Simulation summary

Formula & Symmetry & Case & Functional & Remark & Principal ²⁷Al hyperfine value (smallest in size) [MHz] & Principal ²⁷Al hyperfine value (middle in size) [MHz] & Principal ²⁷Al hyperfine value (largest in size) [MHz] \\
\hline
AlN & - & vacancy-S pair (V_Al–S_N), charge +1, spin 3/2, about Cs symmetry, nucleus: Al with 4 N at 1.88 to 1.90 Å, 1.88 Å from the atom with the most spin & HSE & the ground state is unsure; the isotropic part lacks core polarization & -8.81 & -9.67 & -9.72 \\
α-Al2O3 & R-3c & C on O's site next to C on O's site, charge -1, spin 1/2, about C1 symmetry, nucleus: Al with 5 O at 1.87 to 2.05 Å and 1 C at 1.92 Å, 2.76 Å from the atom with the most spin & HSE & the isotropic part lacks core polarization & 164 & 165 & 192 \\